[DD-PBE0 on HSE06 geometries] monoclinic ZrO2 (P2_1/c, monoclinic), molybdenum at the zirconium position (MoZr), charge -1, spin 3/2, about C1 symmetry, nucleus: O with 2 Zr at 2.04 to 2.08 Å and 1 Mo at 2.06 Å, 2.06 Å from the atom with the most spin: ¹⁷O Fermi contact term = 0.25 MHz, electron–nuclear dipolar coupling constant T for ¹⁷O (A∥ = A_iso + 2T) = 1.78 MHz, spin density integrated over the atom's Voronoi cell = 0.070 electrons
[HSE06 on r2SCAN geometries] amorphous In-Zn mixed oxide with a molar In-to-Zn ratio of 5:1, O atom (bonded to 2 In and 2 Zn; 3.09 Å from the defect) at an O vacancy holding two H (charge +2; as one H on metal and a hydroxyl; the missing O was bonded to 2 In and 1 Zn; nearest metals Zn at 1.8 Å, In at 2.2 Å, In at 2.5 Å, In at 3.4 Å and In at 3.4 Å) (remark: such values missed their lab check; a learned potential made the glass; the sign means little, as η is near 1): ¹⁷O C_Q = 1.54 MHz
[r2SCAN+rVV10] GaN(0001) with NH2 on three of every four top Ga atoms and NH3 on the fourth, with adsorbed Cl2, molecular adsorption, coverage 0.95 nm⁻² (remark: the slab has an unscreened polarization field): shortest Cl-N bond length between adsorbate and surface = 2.20 Å, shortest N-H···Cl hydrogen bond length, from surface H to acceptor Cl = 2.15 Å, largest-magnitude change in Cl-Cl bond length on adsorption (signed) = 0.210 Å
[TASK] oxygen interstitial close to the amorphous ZrO2/amorphous Al2O3 interface, 5.3 Å into amorphous ZrO2 from interface 1, bonded to 1 O + 2 Zr at charge +2 and to 3 Zr at charge -2 (remark: one site in one model; the glass itself may hold the carrier; not converged with the cell's size; its depth differs with its charge; the same calculation in HSE06 missed its lab check): E(0/-2) − E_V, with E_V of amorphous ZrO2 = 0.80 eV
[RPBE] Sn6 cluster on Ag(111), lowest-energy structure found, unreacted with the surface (remark: the same calculation in r2SCAN+rVV10 missed its lab check): −E_form per atom of the adsorbed cluster, relative to isolated adatoms (positive = stable) = 0.61 eV, dissociation energy for loss of one atom as an isolated adatom = 0.62 eV, binding energy per atom relative to free atoms (positive = bound) = 2.85 eV, energy to split into supported clusters of 4 and 2 atoms = 0.63 eV, energy to split into supported clusters of 3 and 3 atoms = 0.46 eV
[LAK on r2SCAN geometries] amorphous Ga-Zn mixed oxide with a molar Ga-to-Zn ratio of 5:1, O atom (bonded to 3 Ga and 1 Zn at 1.85 to 2.04 Å), quenched sample no. 4, free of defects (remark: such values missed their lab check; a learned potential made the glass; the sign means little, as η is near 1): ¹⁷O C_Q = -2.87 MHz
[DD-PBE0 on HSE06 geometries] HfO2 (Pca21), Ti on Hf's site next to interstitial H, charge +2, spin 1/2, about C1 symmetry, nucleus: O with 3 Hf at 2.01 to 2.20 Å, 4.97 Å from the atom with the most spin (remark: the electron may be partly the host's own): ¹⁷O Fermi contact term = -3.34 MHz, electron–nuclear dipolar coupling constant T for ¹⁷O (A∥ = A_iso + 2T) = -3.46 MHz, ¹⁷O C_Q = 1.80 MHz, spin density integrated over the atom's Voronoi cell = 0.019 electrons
[RPBE on rescaled r2SCAN geometries] hexagonal TaN (P-6m2, hexagonal), freestanding 2.94 nm (11-20) film, 20-atomic-layer-thick film: g(E_F), electronic density of states per atom at the Fermi level = 0.126 states/(eV atom)
[r2SCAN meta-GGA] Ru (P63/mmc), in tension along [2-1-13], other stresses relaxed (remark: not checked against measurements; in r2SCAN an instability sets in before the peak): engineering strain corresponding to the ideal tensile strength = 11.1 %
[r2SCAN-D4/SMD//B3LYP-D4] Si–N bond cleavage by aqueous OH⁻ in the silicon nitride cluster model Si(NH2)3-NH2, associative pathway, 6 additional explicit waters, etchant concentration 1 mol/L (remark: this method missed its lab check; in ωB97M-V/SMD it lies below a neighboring minimum, so is no barrier from that side): G(TS2) − G(separated reactants) for H transfer at 25 °C = 15.1 kJ mol⁻¹, Gibbs free energy of TS3 (Si-N bond cleavage and H transfer) relative to the separated reactants at 25 °C = 1.9 kJ mol⁻¹
[DD-r2SCAN] 4H-SiC (P63mc), Sc on Si's site next to vanadium (V, which isn't a vacancy) on Si's site, on the quasi-cubic site of Si and the quasi-cubic site of Si, net spin 1 μB at charge +1 and 0 μB at charge 0, in a metastable form at charge 0 (remark: such values missed their lab check): vertical emission energy for radiative capture of an electron by the defect in charge state +1 = 2.77 eV, vertical photoionisation energy for hole release from charge state +1 = 0.73 eV
[RPBE ΔSCF on r2SCAN+rVV10 geometries] bare Mo(110), C atom (in C2H6N; bonded to 3 H and N; one of 2 alike) of the adsorbed product of the step Hf(NMe2)4 → Hf(NMe2)3* + NMe2*, coverage 0.89 per nm² (remark: not checked against measurements; the product may have lower forms): core-level C 1s binding-energy shift (relative to C bonded to 3 H and N in gaseous Hf(NMe2)4, a mean over 8 such atoms, after adding the adsorbate-free surface's work function) = -1.00 eV